TASK on r²SCAN geometries predicts that InAlP2 (P-4m2) containing 1.4×10²¹ Be atoms/cm³ in place of 12.5% of the In atoms (non-SOC calculation, ordered alloy host at its undoped r2SCAN lattice constants, periodic neutral impurity array) (remark: the same calculation in HSE06 missed its lab check; the band edge that is followed isn't the host's outermost in this method) has a calculated change in the band gap (undoped host with as many holes in jellium) of 0.064 eV.
LAK on r²SCAN geometries predicts that GaSb (F-43m) with Si on 3.12% of the Ga sites (5.5×10²⁰ cm⁻³) (periodic array of neutral dopants, at the undoped r2SCAN+rVV10 lattice, no spin-orbit coupling) (remark: the same calculation in HSE06 missed its lab check) has a calculated change in the band gap (undoped host with as many electrons in jellium) of -0.005 eV.
DFT-r2SCAN predicts that Zn2SnO4 (P4122) with Ce on 12.5% of the Zn sites (3.1×10²¹ cm⁻³) (periodic array of neutral dopants, site beside 4 O, at the undoped r2SCAN lattice, no spin-orbit coupling) (remark: the same calculation in HSE06 missed its lab check) has a calculated change in the band gap (undoped host with as many electrons in jellium) of -0.042 eV, a rise of the absorption edge (undoped host with as many electrons in jellium) of 1.892 eV, an optical effective mass (undoped host with as many electrons in jellium) of 0.585 m_e and a unscreened plasma energy (undoped host with as many electrons in jellium) of 2.70 eV.
LAK on r²SCAN geometries gives α-phase Ga2O3 (R-3c) where Ta occupies 1.56% of the Ga sites, dopant density 6.5 × 10²⁰ cm⁻³ (periodic neutral doping, host r2SCAN lattice, site symmetry 1, without spin-orbit coupling) (remark: the same calculation in HSE06 missed its lab check; another form is close in energy, and other methods may prefer it) a calculated change in the band gap (undoped host with as many electrons in jellium) of -0.007 eV, an optical effective mass (undoped host with as many electrons in jellium) of 0.376 m_e and a unscreened plasma energy (undoped host with as many electrons in jellium) of 1.54 eV.
HSE06 on r²SCAN geometries gives antimony-doped cubic SrTiO3 (space group Pm-3m), 12.5% Ti-site substitution, 2.1×10²¹ cm⁻³ (periodically repeated neutral dopants, lattice constants fixed at the undoped r2SCAN values, no SOC) (remark: this method missed its lab check; forms that distort the whole host were lower) a calculated change in the band gap (undoped host with as many electrons in jellium) of 0.125 eV, an optical effective mass (undoped host with as many electrons in jellium) of 0.715 m_e and a unscreened plasma energy (undoped host with as many electrons in jellium) of 2.01 eV.
TASK on r²SCAN+rVV10 geometries predicts that antimony-doped 2H-MoSe2 (P63/mmc) at a doping concentration of 2.0×10²¹ cm⁻³ (6.25% of Se sites) (bulk layered host at its undoped r2SCAN+rVV10 lattice constants, regularly spaced neutral dopants, without spin-orbit effects) (remark: the same calculation in HSE06 missed its lab check) has a calculated change in the band gap (undoped host with as many holes in jellium) of 0.012 eV.
LAK on r²SCAN geometries gives Y-substituted cubic SrTiO3 (Pm-3m) ([Y] = 6.2×10²⁰ cm⁻³, 3.7% of Sr sites) (periodically repeated neutral dopants, lattice constants fixed at the undoped r2SCAN values, no SOC) (remark: the same calculation in HSE06 missed its lab check; forms that distort the whole host were lower) a calculated change in the band gap (undoped host with as many electrons in jellium) of 0.053 eV, an optical effective mass (undoped host with as many electrons in jellium) of 0.750 m_e and a unscreened plasma energy (undoped host with as many electrons in jellium) of 1.07 eV.
HSE06 on r²SCAN geometries predicts that GaSb (F-43m) with 6.25% of the Sb atoms replaced by Te (1.1×10²¹ cm⁻³) (neutral dopant repeated periodically, cell clamped at the dopant-free r2SCAN+rVV10 lattice, SO coupling ignored) (remark: this method missed its lab check) has a calculated change in the band gap (undoped host with as many electrons in jellium) of -0.010 eV.